Calculated properties

a collision-limit estimate on PBE0-D3(BJ) with Lindemann falloff gives the gas-phase reaction Al(N(CH3)2)(C2H5)2 → Al(N(CH3)2)(C2H5)(CH2) + CH3 (remark: not checked against measurements) a log k upper limit (base 10, k in s⁻¹) at 300 °C and 100 Pa N₂ of -11.8.
a collision-limit estimate on r2SCAN-D4//PBE0-D3(BJ) with Lindemann falloff predicts that the gas-phase reaction Co(acac)2 → Co(acac) + acac (acac: acetylacetonate) (remark: not checked against measurements) has a log k upper limit (base 10, k in s⁻¹) at 300 °C and 100 Pa N₂ of -18.7.
a collision-limit estimate on CCSD(T)//PBE0-D3(BJ) with Lindemann falloff gives the gas-phase reaction CH3CH(CH3)OH → CH3C(CH3)OH + H (remark: not checked against measurements) a log k upper limit (base 10, k in s⁻¹) at 300 °C and 100 Pa N₂ of -18.7.
a collision-limit estimate on CCSD(T)//PBE0-D3(BJ) with Lindemann falloff predicts that the gas-phase reaction OCHCHCO → OCCHCO + H (remark: not checked against measurements) has a log k upper limit (base 10, k in s⁻¹) at 300 °C and 100 Pa N₂ of -17.3.
a collision-limit estimate on ωB97M(2)//PBE0-D3(BJ) with Lindemann falloff predicts that the gas-phase reaction CH3C(CH3)NH → CH3C(CH3)N + H (remark: not checked against measurements) has a log k upper limit (base 10, k in s⁻¹) at 300 °C and 100 Pa N₂ of -17.9.
a collision-limit estimate on r2SCAN-D4//PBE0-D3(BJ) with Lindemann falloff predicts that the gas-phase reaction Ir(MeCp)(chd) → Ir(chd) + MeCp (chd: 1,3-cyclohexadiene) (remark: not checked against measurements) has a log k upper limit (base 10, k in s⁻¹) at 300 °C and 100 Pa N₂ of -23.3.
a collision-limit estimate on PBE0-D3(BJ) with Lindemann falloff gives the gas-phase reaction Al(CH3O)Cl2 → AlCl2 + CH3O (remark: not checked against measurements) a log k upper limit (base 10, k in s⁻¹) at 300 °C and 100 Pa N₂ of -21.6.
a collision-limit estimate on PBE0-D3(BJ) with Lindemann falloff gives the gas-phase reaction Al(CH3)2Br → Al(CH3)2 + Br (remark: not checked against measurements) a log k upper limit (base 10, k in s⁻¹) at 300 °C and 100 Pa N₂ of -23.2.
a collision-limit estimate on PBE0-D3(BJ) with Lindemann falloff predicts that the gas-phase reaction cyclo[CH2CH2CH2CH2CHCH] → cyclo[CH2CH2CH2CHCHCH] + H (remark: not checked against measurements) has a log k upper limit (base 10, k in s⁻¹) at 300 °C and 100 Pa N₂ of -13.1.
a collision-limit estimate on ωB97M(2)//PBE0-D3(BJ) with Lindemann falloff predicts that the gas-phase reaction TiBr4 → TiBr3 + Br (remark: not checked against measurements) has a log k upper limit (base 10, k in s⁻¹) at 300 °C and 100 Pa N₂ of -13.2.
a collision-limit estimate on PBE0-D3(BJ) with Lindemann falloff predicts that the gas-phase reaction CH3C(CH2)NCH2 → CH2CNCH2 + CH3 (remark: not checked against measurements) has a log k upper limit (base 10, k in s⁻¹) at 300 °C and 100 Pa N₂ of -12.6.
transition-state theory on CCSD(T)//PBE0-D3(BJ) with Lindemann falloff predicts that the gas-phase reaction Al(CH2CHCH2)I2 → AlI + CH2CHCH2I (remark: the same calculation in ωB97M-V missed its lab check on main-group rates; the saddle lies below the separated products; a bond opens before this saddle, over an unknown barrier) has a log k upper limit (base 10, k in s⁻¹) at 300 °C and 100 Pa N₂ of -9.4.
a collision-limit estimate on CCSD(T)//PBE0-D3(BJ) with Lindemann falloff gives the gas-phase reaction SiCl3OCH3 → SiCl3O + CH3 (remark: not checked against measurements) a log k upper limit (base 10, k in s⁻¹) at 300 °C and 100 Pa N₂ of -19.0.
a collision-limit estimate on CCSD(T)//PBE0-D3(BJ) with Lindemann falloff predicts that the gas-phase reaction MoOF2 → MoF2 + O (remark: not checked against measurements) has a log k upper limit (base 10, k in s⁻¹) at 300 °C and 100 Pa N₂ of -45.6.
a collision-limit estimate on ωB97M(2)//PBE0-D3(BJ) with Lindemann falloff gives the gas-phase reaction Sc(Me-amd)Cp2 → Sc(Me-amd)Cp + Cp (Me-amd: N,N'-dimethylacetamidinate) (remark: not checked against measurements) a log k upper limit (base 10, k in s⁻¹) at 300 °C and 100 Pa N₂ of -17.3.
a collision-limit estimate on PBE0-D3(BJ) with Lindemann falloff gives the gas-phase reaction WOCl2 → WOCl + Cl (remark: not checked against measurements; a ground state's spin is unsure) a log k upper limit (base 10, k in s⁻¹) at 300 °C and 100 Pa N₂ of -27.1.
a collision-limit estimate on ωB97M-V//PBE0-D3(BJ) with Lindemann falloff gives the gas-phase reaction Al(N(CH3)2)2Cp → Al(N(CH3)2)(CH3N)Cp + CH3 (remark: not checked against measurements) a log k upper limit (base 10, k in s⁻¹) at 300 °C and 100 Pa N₂ of -12.0.
a collision-limit estimate on PBE0-D3(BJ) with Lindemann falloff predicts that the gas-phase reaction BHBr2 → BBr2 + H (remark: not checked against measurements) has a log k upper limit (base 10, k in s⁻¹) at 300 °C and 100 Pa N₂ of -25.0.
a collision-limit estimate on ωB97M(2)//PBE0-D3(BJ) with Lindemann falloff predicts that the gas-phase reaction OCHNCO → NCHO + CO (remark: not checked against measurements; the products need a change of spin) has a log k upper limit (base 10, k in s⁻¹) at 300 °C and 100 Pa N₂ of -16.4.
a collision-limit estimate on CCSD(T)//PBE0-D3(BJ) with Lindemann falloff gives the gas-phase reaction Al(CH3CH(CH2)CH3)Cl2 → Al(CH3CH(CH2)CH3)Cl + Cl (remark: not checked against measurements) a log k upper limit (base 10, k in s⁻¹) at 300 °C and 100 Pa N₂ of -28.3.
a collision-limit estimate on r2SCAN-D4//PBE0-D3(BJ) with Lindemann falloff predicts that the gas-phase reaction TaCl3 → TaCl2 + Cl (remark: not checked against measurements; a ground state's spin is unsure; the products need a change of spin) has a log k upper limit (base 10, k in s⁻¹) at 300 °C and 100 Pa N₂ of -28.5.
a collision-limit estimate on PBE0-D3(BJ) with Lindemann falloff gives the gas-phase reaction CH3CH(CH3)NHCCH → CH3CHCH3 + CHCNH (remark: not checked against measurements) a log k upper limit (base 10, k in s⁻¹) at 300 °C and 100 Pa N₂ of -4.2.
a collision-limit estimate on ωB97M-V//PBE0-D3(BJ) with Lindemann falloff gives the gas-phase reaction NiCl2 → NiCl + Cl (remark: not checked against measurements) a log k upper limit (base 10, k in s⁻¹) at 300 °C and 100 Pa N₂ of -21.5.
a collision-limit estimate on r2SCAN-D4//PBE0-D3(BJ) with Lindemann falloff predicts that the gas-phase reaction Al(hfac)Cl2 → Al(hfac)Cl + Cl (hfac: hexafluoroacetylacetonate) (remark: not checked against measurements) has a log k upper limit (base 10, k in s⁻¹) at 300 °C and 100 Pa N₂ of -23.0.